DFT results

## F/H-terminated AlN(10-10) (one F per surface Al, one H per surface N), etch step *Al + *NH2 + HBr(g) → *Al-Br + NH3(g) (HBr turning NH2 into NH3; once the site has reacted with 1 HBr), supercell cross-section 0.93 nm²
r2SCAN+rVV10 results
remark: the reference surface relaxed to a lower form; the saddle covers only a later part of the step
barrier ZPE correction (referenced to the adsorbed initial state): 0.05 eV
vibrational zero-point correction to the saddle-point energy relative to the infinitely separated reactants: 0.08 eV

## a-SiO<sub>2</sub> surface, OH coverage 4.1 nm⁻², etch step (*O)2SiF(OH) + HF(g) + NH3(g) → (*O)2SiF2 + H2O(g) + NH3(g) (HF replacing OH, with NH3 as the proton's relay), initial bond lengths at one Si site: Si–F 1.59 Å, Si–O 1.59, 1.61, 1.63 Å, cell area 1.45 nm²
r2SCAN+rVV10 results
remark: one patch of a glass that a learned potential made; one site of one small amorphous model; the reference surface relaxed to a lower form; the saddle covers only a later part of the step; the surface is metastable, as it has a lower form
ZPE correction to E<sub>a</sub> (from the adsorbed state): 0.03 eV
change in zero-point energy from the separated reactants to the transition state: 0.24 eV

## otherwise H-covered InN(0001), reaction Ga(C2H5)3(g) + NH2* → NH(Ga(C2H5)2)* + C2H6(g) (exchange with a surface group; the two bonds swap partners) at a surface In atom, H on three top atoms in four, a neighbouring In bears H, 1.30 nm² cell
r2SCAN+rVV10 results
remark: the saddle covers only a later part of the step; the surface rearranged as it relaxed
ZPE(TS) − ZPE(initial state of the path): -0.18 eV
ZPE contribution to the saddle-point energy relative to the separated reactants: -0.14 eV

## (100) LiF, ligand transfer F* + SiI4 → I* + SiFI3, which hands I to a top Li atom (originally bonded to 5 F), 1.18 nm^2 surface supercell
r2SCAN+rVV10 results
ZPE correction to E<sub>a</sub> (from the adsorbed state): 0.02 eV
change in zero-point energy from the separated reactants to the transition state: 0.02 eV
ZPE correction to E<sub>ads</sub> before reaction: 0 eV

## clean (110)-oriented InP surface, reaction Sb(CH3)3(g) → Sb(CH3)2* + CH3* (dissociative adsorption; Sb(CH3)2 goes to the P atom and CH3 to the In atom) at two top atoms that face each other across a trough (bare In and bare P), slab area 1.47 nm² per cell
r2SCAN+rVV10 results
ZPVE correction to ΔE‡ referenced to the adsorbed reactants: -0.05 eV
ΔE<sub>ZPE</sub> of the TS, referenced to infinitely separated reactants: -0.04 eV
change in zero-point energy upon adsorption, before any reaction: 0.01 eV
zero-point energy correction to ΔE<sub>rxn</sub> (separated reactants → product): -0.02 eV

## hydroxylated bixbyite In<sub>2</sub>O<sub>3</sub>(111) with 3.4 bridging OH/nm², reaction O-H* + Ti(NMe2)4 → O-Ti(NMe2)3* + HNMe2 (first ligand exchange), periodic surface cell, 1.78 nm²
r2SCAN+rVV10 results
remark: other bonds change too
zero-point vibrational contribution to the activation energy out of the adsorbed precursor state: -0.09 eV
ZPE contribution to the saddle-point energy relative to the separated reactants: -0.07 eV
zero-point energy correction to the reaction energy from the separated reactants to the separated products: 0.06 eV

## bare rutile GeO<sub>2</sub>(110) slab, etch step *GeBr2 + HBr(g) → *GeBr2-Br + H (on 1 O) (HBr splitting its H-Br bond; once the site has reacted with 2 HBr), supercell cross-section 1.07 nm²
r2SCAN+rVV10 results
remark: sensitive to the slab's thickness
barrier ZPE correction (referenced to the adsorbed initial state): -0.04 eV
vibrational zero-point correction to the saddle-point energy relative to the infinitely separated reactants: 0.01 eV
ΔE<sub>ZPE</sub> of adsorption into the pre-reaction state: 0.04 eV

## bare (111)B face of InAs reconstructed with 2×2 periodicity, reaction Zn(C2H5)2(g) → ZnC2H5* + C2H5* (dissociative adsorption) at two atoms of one trimer (bare As and bare As), periodic surface cell, 1.92 nm²
r2SCAN+rVV10 results
zero-point vibrational contribution to the activation energy out of the adsorbed precursor state: -0.02 eV
ZPE contribution to the saddle-point energy relative to the separated reactants: -0.01 eV
ZPE(adsorbed state before reaction) − ZPE(separated reactants): 0.02 eV
zero-point vibrational energy (ZPVE) correction to the reaction energy of the product relative to the separated reactants: 0.06 eV

## adsorbate-free monoclinic WO<sub>3</sub>(001), reaction InMe3 → InMe2* + Me* (dissociative adsorption), periodic surface cell, 1.08 nm²
r2SCAN+rVV10 results
remark: the saddle covers only a later part of the step
ZPE(TS) − ZPE(initial state of the path): -0.02 eV
ZPE contribution to the saddle-point energy relative to the separated reactants: 0.04 eV

## Si(100)-(2×1), with one F on each dimer atom, etch step (*Si)SiF3 + Br(g) → *Si• + SiBrF3(g) (Br• breaking the last Si-Si back bond; once the site has reacted with 2 F2), 1.18 nm² cell
r2SCAN+rVV10 results
ZPE correction to E<sub>a</sub> (from the adsorbed state): -0.02 eV

## bare (-111) surface of monoclinic HfO<sub>2</sub>, reaction SiH3(NSi2H6) → SiH3* + NSi2H6* (dissociative adsorption), slab area 1.31 nm² per cell
r2SCAN+rVV10 results
ZPVE correction to ΔE‡ referenced to the adsorbed reactants: -0.05 eV
ΔE<sub>ZPE</sub> of the TS, referenced to infinitely separated reactants: 0.00 eV
change in zero-point energy upon adsorption, before any reaction: 0.05 eV
zero-point energy correction to ΔE<sub>rxn</sub> (separated reactants → product): 0.02 eV

## otherwise clean GaAs(110), reaction SiH3* → SiH2* + H* (decomposition of an adsorbed fragment; the group's H moves to a surface Ga atom that is two bonds from its site, and its Si atom bonds to a surface As atom that is three or more bonds from its site) at two bonded surface atoms (Ga-SiH3 and As-H), 1.35 nm² cell
r2SCAN+rVV10 results
ZPE correction to the barrier: -0.07 eV
difference in zero-point energy between products and reactants (products minus reactants): -0.01 eV

## otherwise clean germanium (001)-(2×1) surface, reaction Ga(CH3)2* → GaCH3* + CH3* (decomposition of an adsorbed fragment; the group's CH3 moves to a surface Ge atom that is three or more bonds from its site, and its Ga atom bonds to a surface Ge atom that is bonded to its site) at neighbouring atoms of two dimers in one row (Ge-Ga(CH3)2 and Ge-CH3), periodic surface cell, 2.56 nm²
r2SCAN+rVV10 results
remark: the surface rearranged as it relaxed
ZPE correction to the barrier: -0.01 eV
difference in zero-point energy between products and reactants (products minus reactants): 0.03 eV

## bare anatase TiO<sub>2</sub>(001) surface, etch step COF2(g) → COF (on 1 O and 1 Ti) + F (on 1 Ti) (COF2 breaking its C-F bond), 1.28 nm^2 surface supercell
r2SCAN+rVV10 results
remark: the path starts from an adduct; the saddle covers only a later part of the step; the surface is metastable, as it has a lower form
ZPE correction to E<sub>a</sub> (from the adsorbed state): -0.02 eV

## hydroxylated α-Al2O3(0001), with 15.3 bridging OH per nm², reaction O-H* + O-Ti(OH)3* → (O)2Ti(OH)2* + H2O (condensation; following O-H* + TiCl4 → O-TiCl3* + HCl and then O-TiCl3* + H2O → O-TiCl2(OH)* + HCl and then O-TiCl2(OH)* + H2O → O-TiCl(OH)2* + HCl and then O-TiCl(OH)2* + H2O → O-Ti(OH)3* + HCl; the grafted Ti is bonded to one O and two OH of the surface), 1.37 nm² cell
r2SCAN+rVV10 results
zero-point energy correction to the activation energy: -0.10 eV
ZPE correction to the reaction energy, to the separated products: -0.10 eV

## NH<sub>2</sub>/NH-terminated β-Si<sub>3</sub>N<sub>4</sub>(0001) (6.0 NH<sub>2</sub>/nm², 6.0 NH/nm²), etch step (*N)2(*NH)Si(CH3) + H2O(g) → (*N)2(*NH)Si(OH) + CH4(g) (H2O replacing CH3), supercell cross-section 1.50 nm²
r2SCAN+rVV10 results
remark: the saddle may be that of another motion
barrier ZPE correction (referenced to the adsorbed initial state): -0.10 eV
vibrational zero-point correction to the saddle-point energy relative to the infinitely separated reactants: 0.00 eV

## clean (111) surface of Ag, reaction TiCl4 → TiCl3* + Cl* (dissociative adsorption), periodic surface cell, 1.15 nm²
r2SCAN+rVV10 results
remark: a structure isn't fully relaxed
zero-point vibrational contribution to the activation energy out of the adsorbed precursor state: 0.00 eV
ZPE contribution to the saddle-point energy relative to the separated reactants: -0.02 eV

## hydroxylated bixbyite Y<sub>2</sub>O<sub>3</sub>(111) with 3.1 bridging OH/nm², reaction O-H* + Si2Cl6 → O-Si(SiCl3)Cl2* + HCl (first ligand exchange; SiCl3 = trichlorosilyl), periodic surface cell, 1.94 nm²
r2SCAN+rVV10 results
remark: the saddle may be that of another motion
zero-point vibrational contribution to the activation energy out of the adsorbed precursor state: -0.13 eV
ZPE contribution to the saddle-point energy relative to the separated reactants: -0.07 eV

## hydrogen-covered germanium (001) 2×1 surface, reaction SiH3CH3(g) + H* → SiH2CH3* + H2(g) (exchange with a surface group; the two bonds swap partners) at a surface Sn atom next to Ge, periodic surface cell, 2.56 nm²
r2SCAN+rVV10 results
zero-point vibrational contribution to the activation energy out of the adsorbed precursor state: -0.03 eV
ZPE contribution to the saddle-point energy relative to the separated reactants: 0.00 eV
ZPE(adsorbed state before reaction) − ZPE(separated reactants): 0.03 eV
zero-point energy correction to the reaction energy from the separated reactants to the separated products: -0.09 eV